| compound | space group | theory | remark | UO2Cl2–US2Cl2 mixing energy (R-3m endmembers as reference) [meV per atom] |
|---|---|---|---|---|
| U2SO3Cl4 | R3m | rVV10 | doubtful: the cell and its end members may not have kept one structure | 8.678 |